First-principles data

1. AlFeBi2O6 (space group R3), lead dopant on a bismuth site (Pb_Bi) (site 2 of 2), 1 out of 6: DFT (PBE) maximum site-projected spin moment 3.948 μB
2. InCl, film with its surfaces parallel to the (001) planes, ≈9-Å-thick layer: DFT (PBEsol) theoretical band gap 1.7 eV
3. ordered Cs0.25Rb0.75 (space group Fm-3m), potassium dopant on a cesium site (K_Cs), 1 out of 8: PET-OMAD-S (machine-learned potential) substitution energy E_sub 0.0 eV
4. Ru3Sb (space group Pm-3m), neutral antisite ruthenium on the antimony sublattice (Ru_Sb), periodic cell with 32 atoms: DFT (PBE) density of electronic states g(E) within roughly 0.4 eV on either side of the Fermi level 1.373 states/eV per atom
5. MgNi (space group Pm-3m), (110) slab, 12.8 Å slab: DFT (PBEsol) work function Φ 4.0 eV
6. β-TaNO, (001) slab, 10.3 Å slab: vdW-DF-C09 (remark: doubtful: it includes the strain energy of another functional's geometry) γ_surf 2.2 J m⁻²
7. B2 RuAl (space group Pm-3m), (110) surface, 6.3 Å film: DFT-LDA γ_surf 2.6 J m⁻²
8. Pt3NiGe2Si2 (space group Pm): DFT (PBE) atomic volume 15 A^3/atom
9. ordered Sr0.5Ca1.5ZnWO6 (space group P1): DFT-LDA mean nearest-neighbour (NN) distance of calcium for a coordination number of 8 2.476 Å
10. ordered Ge0.125Si0.875 (space group R3), antimony dopant on a germanium site (Sb_Ge), 1 out of 4: DFT-LDA (remark: doubtful: it includes the strain energy of another functional's geometry) substitution energy E_sub 0.6 eV
11. ordered W0.5Mo0.5Se2 (space group Cc), free-standing 2D crystal, 1L: PBE+D3(BJ) CBM depth below vacuum 3.6 eV
12. BiSb3STe5 (space group Cm): PBE+D3(BJ) atomic volume 31 A^3/atom
13. ordered ZnTe0.25S0.25Se0.5 (space group Pm): PW91 atomic volume 24 A^3/atom
14. VHfSi4 (space group Amm2), (010) slab, 5.4 Å slab: DFT (PBE) density of electronic states g(E) within roughly 0.2 eV on either side of the Fermi level 0.715 states/eV per atom
15. B3As2Sb (space group P3m1), (11-20) slab, 7.0 Å slab: PW91 theoretical band gap 0.4 eV
16. ScTaC2 (space group R-3m): DFT (PBEsol) density of electronic states g(E) within roughly 0.2 eV on either side of the Fermi level 0.149 states/eV per atom, G_Hill 183.1 GPa, VRH-averaged elastic modulus E 440.2 GPa, elastic stiffness coefficient c11 498.3 GPa, elastic stiffness coefficient c12 120.3 GPa, elastic stiffness coefficient c13 131.8 GPa
17. ZrSiC2 (space group P6_3mc): DFT (PBEsol) m_e* 0.21 m_e
18. α-Sn, (001) slab, 8.3-Å-thick slab passivated with hydrogen: DFT (PBE) CBM depth below vacuum 4.3 eV
19. ordered Cd0.5Hg0.5Te (space group Pmn2_1), (100) slab, 9.2 Å slab: PBEsol+D3 γ_surf 0.4 J m⁻²
20. ilmenite-type SnMgO3 (space group R-3): DFT (PBEsol) (remark: doubtful: it includes the strain energy of another functional's geometry) ΔH_f -2.2 eV atom⁻¹
21. Ga2AlInO6 (space group R3), neutral Al-on-In antisite, 40-atom cell, from the pure elements: PBE+D3 (remark: doubtful: it includes the strain energy of another functional's geometry) energy of formation -3.8 eV
22. ZrO2, (010) film, about 8 Å thick, with W for the outermost Zr: HSE06@PBE ionization potential (IP) 6.1 eV
23. TeMoO6 (space group P4cc): DFT (PBEsol) highest zone-center phonon frequency of the computed cell 1035 cm-1
24. ordered AlAs0.25P0.75 (space group P-43m): GFN1-xTB (tight binding) compression modulus 70 GPa